At the DFT (r2SCAN) level, the (103) surface plane of lanthanum niobium nitride La3Nb2N6 in I4/mmm, No. 139 (La-terminated, with 2 N beneath) shows a WF of 2.7 eV.
According to hybrid DFT (HSE06), the (01-12) surface plane of cobalt tin fluoride CoSnF6 in R-3, No. 148 (terminated by a half-occupied layer of F, with 2 F and CoSn beneath, from the bulk band edges) has an E_vac − E_VBM of 9.2 eV.
At the hybrid DFT (HSE06) level, substitutional gallium on the silicon site paired with an oxygen interstitial in 4H-SiC in P63mc, No. 186 shows a (0/+1) thermodynamic transition level above the valence band edge of 0.57 eV, a (0/+1) thermodynamic transition level below the conduction band edge of 2.57 eV, a (-1/0) thermodynamic transition level above the valence band edge of 1.57 eV, a (-1/0) thermodynamic transition level below the conduction band edge of 1.57 eV, a (-3/-1) thermodynamic transition level above the valence band edge of 2.82 eV and a (-3/-1) thermodynamic transition level below the conduction band edge of 0.32 eV.
According to DFT (r2SCAN), the (111) surface of PrCd in Pm-3m (ending in Cd over Pr and, on the other side, ending in Pr over Cd) has a surface energy averaged over both terminations of 0.99 J m-2 and an azimuthally averaged mean surface stress (tensile > 0) of 0.6 N/m.
According to r2SCAN+rVV10 with HSE06 band edges, tellurium on the zinc site in wurtzite ZnTe (at the defect's most favorable μ limit) has a ΔHf (EF = E_VBM + Eg/2) of 1.87 eV.
At the DFT (r2SCAN) level, the (110) surface plane of intermetallic FeNiAl2 in P4/mmm, No. 123 (terminated by a half-occupied layer of FeNi, with 2 Al beneath) shows a half the trace of the surface stress tensor (tensile positive) of 1.6 N/m.
At the r2SCAN with HSE06 band edges level, P on O's site in Si2ON2 in Cmc21 shows a luminescence band width at 300 K for capture of an electron by the defect with charge 0 of 0.66 eV.
According to DFT (r2SCAN), the (110) surface plane of γ-TaON (O-terminated, with N beneath) has a theoretical surface electronic gap of 2.41 eV.
According to DFT (r2SCAN), the (001) surface plane of L10 CoPt (Pt-terminated, with Co beneath) has a WF of 5.2 eV.
At the r2SCAN with HSE06 band edges level, hafnium on the lanthanum site in lanthanum copper hafnium nitride LaCuHf2N4 in Cmcm, No. 63 (reservoirs: phases into which the host would decompose) (remark: further charges may be stable) shows a ΔHf (EF = E_VBM + Eg/2) of 1.76 eV.
At the DFT (r2SCAN) level, the (110) surface of AgCu2PS4 in Pmn21 (ending in AgS over CuS) shows a half the trace of the surface stress tensor (tensile positive) of -0.4 N/m.
According to r2SCAN+rVV10, a random alloy of Pb0.75Sn0.25O in P4/nmm has a formation enthalpy of -1.3 eV/atom.
At the r2SCAN with HSE06 band edges level, substitutional arsenic on the zinc site in zincite (ZnO) (remark: further charges may be stable) shows a zero-phonon line for hole capture in charge state +1 of 1.40 eV, a reorganisation energy λ for hole capture by a centre of charge +1 of 0.87 eV, a mean energy of the phonons coupled to hole capture by a centre of charge +1 of 51 meV, a Huang–Rhys factor (lower bound) for hole capture in the +1 charge state of 17.2 and a classical activation barrier to radiationless hole capture at a centre of charge +1 of 0.08 eV.
At the DFT (r2SCAN) level, V_In-mediated Hf_In diffusion in indium phosphide InP in F-43m, No. 216 (zinc-blende, -2 charge state) shows a migration energy (Em) for three-dimensional transport of 1.60 eV and a max. ETS over solute jumps of 1.06 eV.
According to hybrid DFT (HSE06), a random mixed crystal of Ga0.031B0.969P in F-43m, No. 216 has a theoretical Eg (with SOC) of 1.91 eV and a theoretical Eg bowing factor of 1.63 eV.
According to r2SCAN with HSE06 band edges, Al on Zn's site in 15R-ZnS in R3m (site 3a at 0 0 0.27, in the growth that favours it most) (remark: further charges may be stable) has a ΔHf (EF = E_VBM + Eg/2) of -0.27 eV.